LDA gives the (100) surface of HfTiZnGa (I-4m2) (4.1 Å film) a D(E) averaged from about 0.2 eV below to about 0.2 eV above EF of 1.965 states/eV per atom.

GGA-PBEsol gives a thin film exposing the (010) face of TiCoAl₄ (ca. 10 Å thick, in the ordered crystal's own setting, outermost Al sites occupied by Si) a D(E) averaged from about 0.2 eV below to about 0.2 eV above EF of 0.632 states/eV per atom.

HSE06 gives the (010) surface of Sc6SeS5 (C2/m) (5.5 Å film) a D(E) averaged from about 0.2 eV below to about 0.2 eV above EF of 0.484 states/eV per atom.

r²SCAN gives the (110) facet of Pd₂P (Cmc2₁) (7.9-Å-thick slab) a D(E) averaged from about 0.2 eV below to about 0.2 eV above EF of 0.487 states/eV per atom.

r²SCAN gives the (110) facet of ScBiSe (P4/nmm) (10.8-Å-thick slab) a D(E) averaged from about 0.2 eV below to about 0.2 eV above EF of 0.489 states/eV per atom.

HSE06 predicts that the (110) surface of Pd5Cu4 (I4/mmm) (17.0 Å film) (remark: doubtful) has a D(E) averaged from about 0.2 eV below to about 0.2 eV above EF of 0.397 states/eV per atom.

GGA-PBEsol gives the (110) facet of Rh₂NiSn (Fm-3m) (6.5-Å-thick slab) a D(E) averaged from about 0.2 eV below to about 0.2 eV above EF of 1.097 states/eV per atom, a spin polarization ratio near the Fermi energy of -49.09 % and a largest local spin magnetic moment μ_spin of 0.789 Bohr magnetons.

HSE06 gives YScSb₂ (P-3m1) a D(E) averaged from about 0.2 eV below to about 0.2 eV above EF of 0.123 states/eV per atom.